First-principles data

r2SCAN+rVV10 gives SiMe3(NMe2) adsorbed on fluorinated α-Al2O3(0001), with 5.1 terminal F and 5.1 bridging F per nm² (adsorbed without dissociation, 0.73/nm²) (remark: a bond of the surface opens) an adsorbate net charge from Bader analysis of 0.09 e and a vacuum level shift ΔE_vac due to adsorption of -1.76 eV.
r2SCAN+rVV10 gives substitutional K on the Ga site (K_Ga) in zincblende gallium antimonide a distance between K and its nearest neighbor Sb in the 0 charge state of 3.04 Å, a K off-site displacement, q = 0 of 1.53 Å, a distance between K and its nearest neighbor Sb in the -1 charge state of 3.00 Å, a K off-site displacement, q = -1 of 1.51 Å, a distance between K and its nearest neighbor Sb in the -2 charge state of 2.98 Å and a K off-site displacement, q = -2 of 1.42 Å.
optB86b-vdW predicts that a heterobilayer of HfSSe over GaSe, AbbA CbA stacked, with the HfSSe layer's Se, Hf and S planes in that order going up (atomic planes listed from the bottom, A/B/C for anions, layers strained to share one in-plane unit cell) (remark: not checked against measurements) has an electrostatic potential step Δφ across the slab (vacuum above minus below) of -22.6 mV, a rigid-layer shear (C) mode frequency of 15.1 cm⁻¹ and a rigid-layer compressional mode frequency of 26.8 cm⁻¹.
RPBE//rev-vdW-DF2 predicts that Co/Si-terminated CoSi2(110) with adsorbed CCHNH2 (remark: the same calculation in rev-vdW-DF2 missed its lab check) has a formation energy taking CH4(g), NH3(g) and H2(g) as reference states of 3.23 eV.